Calculated properties

DFT (r2SCAN) run on Zr2CoAu (space group P4/mmm) finished: formation energy from the elements = -0.40 eV per atom
DFT (r2SCAN) run on O7P2Ti (space group P2_1/c, No. 14) finished: formation energy from the elements = -2.69 eV per atom
DFT (r2SCAN) run on Ag3ClF5 (space group C2/m, No. 12) finished: formation energy from the elements = -1.16 eV per atom
DFT (r2SCAN) run on Nb13Rh3 (space group Amm2, No. 38) finished: formation energy from the elements = -0.20 eV per atom
DFT (r2SCAN) run on B12Cs2H12 (space group Fm-3, No. 202) finished: formation energy from the elements = -0.43 eV per atom
DFT (r2SCAN) run on Cr3CuPd12 (space group P4/mmm, No. 123) finished: formation energy from the elements = -0.13 eV per atom
r2SCAN+rVV10 run on C22H14Br2N2 (space group Pnc2, No. 30) finished: formation energy from the elements = 0.06 eV per atom
DFT (r2SCAN) run on La2Ni5Zn5 (space group Pmmm) finished: formation energy from the elements = -0.34 eV per atom
DFT (r2SCAN) run on F2InLa2 (space group I4/mmm, No. 139) finished: formation energy from the elements = -2.65 eV per atom
r2SCAN+U run on Cu3Mn4O12 (space group Im-3) finished: formation energy from the elements = -1.38 eV per atom
DFT (r2SCAN) run on CoIrZnZr (space group F-43m, No. 216) finished: formation energy from the elements = -0.49 eV per atom
DFT (r2SCAN) run on As2EuNi (space group Cmcm, No. 63) finished: formation energy from the elements = -0.88 eV per atom
DFT (r2SCAN) run on Au5Bi2 (space group C2/m, No. 12) finished: formation energy from the elements = 0.05 eV per atom
r2SCAN+rVV10 run on Ag2SnTe3 (space group Fdd2, No. 43) finished: formation energy from the elements = -0.12 eV per atom
DFT (r2SCAN) run on NH4YbP2O7 (space group P21/c) finished: formation energy from the elements = -2.02 eV per atom
r2SCAN+rVV10 run on YBiO2I2 (space group P4mm) finished: formation energy from the elements = -2.07 eV per atom
r2SCAN+rVV10 run on Ni2GaTe3 (space group P-3m1) finished: formation energy from the elements = -0.21 eV per atom
r2SCAN+rVV10 run on Ag3Br2CeCl6 (space group C2/m, No. 12) finished: formation energy from the elements = -1.23 eV per atom
DFT (r2SCAN) run on Ge2LaNiRu (space group I-4m2, No. 119) finished: formation energy from the elements = -0.68 eV per atom
DFT (r2SCAN) run on AuGa3Ni4 (space group P4/mmm, No. 123) finished: formation energy from the elements = -0.28 eV per atom
r2SCAN+rVV10 run on Cd2Cu2Sb4Sr3 (space group P-3m1, No. 164) finished: formation energy from the elements = -0.73 eV per atom
DFT (r2SCAN) run on ScZr3Ru4 (space group R-3m) finished: formation energy from the elements = -0.74 eV per atom
DFT (r2SCAN) run on Al4Pt2Ru (space group R-3m, No. 166) finished: formation energy from the elements = -1.02 eV per atom
DFT (r2SCAN) run on Pd8Au2B (space group Imm2) finished: formation energy from the elements = -0.13 eV per atom